Simulation summary

When CoMnN2 (P-4m2, No. 115) (2 + 2 superlattice) is calculated with DFT-LDA (remark: doubtful: it includes the strain energy of another functional's geometry), the formation energy is -0.66 eV atom⁻¹.

When ordered Hf0.5Zr0.5Ge2 (Amm2, No. 38) (1 + 1 superlattice) is calculated with PET-MAD-S 1.6 (machine-learned potential), the formation energy is -0.55 eV atom⁻¹.

When SnAg3 (Pmmn) is measured, the formation enthalpy is -16.8 kJ/mol, or -0.0435 eV/atom (298 K). We ran r2SCAN+D3(BJ)-ATM on orthorhombic SnAg3 (remark: doubtful: it includes the strain energy of another functional's geometry) and found that its formation energy is 0.01 eV atom⁻¹.

We ran DFT (PBEsol) on Mo2V (P-3m1, No. 164) and found that its formation energy is -0.12 eV atom⁻¹.

When GaAl2InAsPSb2 (P1, No. 1) (2 + 2 superlattice) is calculated with HSE06 hybrid DFT, the formation energy is -0.37 eV atom⁻¹.

When ZnMgSrBaN (Pmm2, No. 25) (2 + 2 superlattice) is calculated with r2SCAN meta-GGA, the formation energy is -0.34 eV atom⁻¹.

We ran DFT (PBEsol) on Cu2RhCoTi2 (C2/m, No. 12) (2 + 2 superlattice) and found that its formation energy is -0.39 eV atom⁻¹.

When Ca2Co2SnSi (P4mm) (1 + 1 superlattice) is calculated with HSE06 hybrid DFT (remark: doubtful: it includes the strain energy of another functional's geometry), the formation energy is -0.22 eV atom⁻¹.

We ran r2SCAN meta-GGA on Sn2Ni2CaSrGe4 (Aem2, No. 39) (2 + 2 superlattice) and found that its formation energy is -0.40 eV atom⁻¹.

When Sn2Au3Ag3 (Pmm2, No. 25) (1 + 1 superlattice) is calculated with LAK (remark: doubtful: it includes the strain energy of another functional's geometry), the formation energy is 0.09 eV atom⁻¹.

When PNBrCl (Cm, No. 8) (1 + 1 superlattice) is calculated with r2SCAN+D3(BJ), the formation energy is -0.69 eV atom⁻¹.

When MgPtAl (P63/mmc) is calculated with BEEF-vdW, the formation energy is -0.78 eV atom⁻¹.

We ran WC on ordered Sn0.5Si0.5O2 (Cmmm, No. 65) (remark: doubtful: it includes the strain energy of another functional's geometry) and found that its formation energy is -2.11 eV atom⁻¹.

We ran r2SCAN meta-GGA on Er2B3C2 (Cmmm, No. 65) and found that its formation energy is -0.74 eV atom⁻¹.

We ran HSE06 hybrid DFT on NiLaSiN (P4/nmm, No. 129) and found that its formation energy is -1.13 eV atom⁻¹.

When GaAlNb2Zr2 (P4mm, No. 99) (1 + 1 superlattice) is calculated with SG4, the formation energy is -0.39 eV atom⁻¹.

When ScCd2N (R-3m, No. 166) is calculated with r2SCAN meta-GGA, the formation energy is 0.31 eV atom⁻¹.

We ran PET-OMat-S (machine-learned potential) on In2AgCuAu8 (Pmmm, No. 47) (1 + 1 superlattice) and found that its formation energy is -0.08 eV atom⁻¹.

When Ga4Co3Mn (P4/mmm, No. 123) is calculated with BEEF-vdW, the formation energy is -0.22 eV atom⁻¹.

When RuFeSrBaO6 (F-43m, No. 216) (1 + 1 superlattice) is calculated with OFR2 (remark: not the ground state; doubtful: it includes the strain energy of another functional's geometry), the formation energy is -2.00 eV atom⁻¹.

We ran DFT (PBEsol) on Ca2LaGeN (P4/mmm) and found that its formation energy is -0.97 eV atom⁻¹.

When NbAs2 (C2/m, No. 12) is calculated with LAK (remark: doubtful: it includes the strain energy of another functional's geometry), the formation energy is -0.51 eV atom⁻¹.

We ran vdW-DF-cx on CsCl-type RuV (remark: doubtful: it includes the strain energy of another functional's geometry) and found that its formation energy is -0.23 eV atom⁻¹.

We ran HSE06 hybrid DFT on GaAlFe2Mn4 (Pmmm, No. 47) (2 + 2 superlattice) (remark: doubtful: it includes the strain energy of another functional's geometry) and found that its formation energy is 0.29 eV atom⁻¹.

We ran r2SCAN meta-GGA on HfTe2 (P6_3mc, No. 186) and found that its formation energy is -0.99 eV atom⁻¹.

When NbTaY2O8 (P2/c, No. 13) (2 + 2 superlattice) is calculated with DFT (PBEsol) (remark: doubtful: the cell's symmetry or starting geometry may have kept it from a lower structure), the formation energy is -3.32 eV atom⁻¹.

We ran rSCAN on RuPdBaSi2 (I-4m2, No. 119) and found that its formation energy is -0.69 eV atom⁻¹.

When InSeH (Pm, No. 6) is calculated with r2SCAN+D3(BJ), the formation energy is -0.43 eV atom⁻¹.

When Bi2Se2ICl (P3m1, No. 156) (1 + 1 superlattice) is calculated with r2SCAN+D3(BJ), the formation energy is -0.69 eV atom⁻¹.

When Pd2Ni2TiZr (Cmmm, No. 65) (1 + 1 superlattice) is calculated with MACE-MPA-0 (machine-learned potential), the formation energy is -0.47 eV atom⁻¹.

We ran r2SCAN meta-GGA on AuPd4 (Immm, No. 71) (remark: doubtful: it includes the strain energy of another functional's geometry) and found that its formation energy is -0.02 eV atom⁻¹.

We ran r2SCAN meta-GGA on Cu3TiHf (P2_1/m, No. 11) (2 + 2 superlattice) (remark: doubtful: it includes the strain energy of another functional's geometry) and found that its formation energy is -0.13 eV atom⁻¹.